Calculated properties

At the r2SCAN meta-GGA level, intermetallic SrLa<sub>3</sub>Mn<sub>4</sub>Sn<sub>4</sub> (#129) shows a volume per atom of 26.9 A^3/atom.
At the r²SCAN+U level, NaCuO<sub>2</sub> (sodium cuprate(III)) (#62) shows a modulus of rigidity (G) of 39 GPa and a Young's modulus of 99 GPa.